Crystal  Space group  System  Theory  Remark  Result
NpSi  P2_1/m, No. 11  ε_biax = +3% in the (100) plane  DFT (LDA)  -  N(E) within ~0.4 eV of EF 2.420 states/eV per atom; largest single-site spin moment (m_max) 3.055 μ_B
Ni2Pd4Cu3Al3  P3m1, No. 156  keeping the Ni2Pd4Cu3Sn3 lattice  revTPSS  -  N(E) within ~0.4 eV of EF 0.605 states/eV per atom
Mo6Al7  R-3m, No. 166  uniaxial [0001] strain of +1%  r2SCAN+D3(BJ)  -  N(E) within ~0.4 eV of EF 0.532 states/eV per atom; E_strained − E_unstrained 1.502 meV/atom; uniaxial normal stress (compression negative) 3.404 GPa
Y3MoO6  R-3, No. 148  ε_biax = +3% in the (10-10) plane  DFT-PBEsol  doubtful: a missing or small moment may come from starting with too little spin, or none  N(E) within ~0.4 eV of EF 0.587 states/eV per atom; E_strained − E_unstrained 13.93 meV/atom; half-trace of the in-plane stress tensor (compression negative) 5.548 GPa
Ba3Bi2O7  I4/mmm, No. 139  ε_biax = +2% in the (001) plane  WC  -  N(E) within ~0.4 eV of EF 0.153 states/eV per atom
Ti6NbAl5  P2/m, No. 10  pressurized to 8 GPa  EV93  -  N(E) within ~0.4 eV of EF 0.774 states/eV per atom
Ti6C5Se  C2/m, No. 12  -  mBEEF  -  N(E) within ~0.4 eV of EF 0.299 states/eV per atom
Ge3Bi2Te6  R3m, No. 160  -  r2SCAN+rVV10  -  N(E) within ~0.4 eV of EF 0.248 states/eV per atom
Zr5GaSn2  I4/mcm, No. 140  -  DFT-r2SCAN  -  N(E) within ~0.4 eV of EF 0.884 states/eV per atom
Nb2MoO8  C2/m, No. 12  -  vdW-DF3-opt1  -  N(E) within ~0.4 eV of EF 0.174 states/eV per atom
La4GeAsSe2  P2/m, No. 10  -  DFT-PBEsol  -  N(E) within ~0.4 eV of EF 0.330 states/eV per atom
Hf4SnS8Te2  P3m1, No. 156  -  DFT-PBEsol  -  N(E) within ~0.4 eV of EF 0.285 states/eV per atom
ordered Zr0.5Ti0.5Co  Fm-3m, No. 225  -  BEEF-vdW  -  N(E) within ~0.4 eV of EF 1.058 states/eV per atom; spin polarization ratio near the Fermi energy 24.06 %; largest single-site spin moment (m_max) 1.056 μ_B
In2AlN2As  P3m1, No. 156  -  LAK  -  N(E) within ~0.4 eV of EF 0.188 states/eV per atom
WSeTe  P-1, No. 2  C2/m ordering  DFT (LDA)  -  N(E) within ~0.4 eV of EF 0.286 states/eV per atom
Y4Pb3Si5  C2, No. 5  -  DFT-r2SCAN  -  N(E) within ~0.4 eV of EF 0.409 states/eV per atom